Simulation summary

Formula; Symmetry; Functional; Remark; Formation energy from the elements [eV per atom]
Ti2Sn3S4Se6; P3m1; rVV10; -; -0.67
Cu4Ni2Sn3Sb3; R32; PBEsol; -; -0.13
CuNb5; Cmmm; HSE06; -; 0.13
YHfN; P-6m2; r2SCAN; -; -1.15
Hf3ZrN4Se2; Cm; r2SCAN; -; -1.88
HgInPSe; R3m; TM; -; -0.16
CaAgSCl; R-3m; LDA; -; -1.59
TiRu2Al3; P4/mmm; PET-OMat-S (machine-learned potential); -; -0.56
Ag2CaSnS4; I-42m; SevenNet-0+D3(BJ) (machine-learned potential); doubtful: it relaxed to a cell whose proportions differ from the given one's by over 8%; -0.74
Ag2In2SeS3; Pm; HSE06; -; -0.48
Au2Sb; Fm-3m; LDA; -; 0.08
Ga6AlP5As2; R3m; BEEF-vdW; doubtful: it includes the strain energy of another functional's geometry; -0.41